{"compound": "NbWB2", "space_group": "P1", "system": "P1 ordering, 60% unlike pairs", "method": "PBEsol", "remark": "doubtful: it relaxed to a cell whose proportions differ from the given one's by over 8%", "electronic density of states near the Fermi level (within about 0.4 eV) [states/eV per atom]": 0.346, "energy relative to the ordered Amm2 structure [meV atom⁻¹]": -0.516}